DFT results

PBEsol run on cadmium polonide (F-43m, #216) finished: bulk modulus K = 36 GPa
PBEsol+DMFT run on Sc-Co-Au-Ga compound Sc4CoAu2Ga (R-3m, #166) finished: highest long-lived on-site d-electron moment in the paramagnetic (PM) phase = 0.288 μB, largest instantaneous d-shell magnetic moment = 1.472 μB, quasiparticle mass enhancement factor m*/mb = 1.119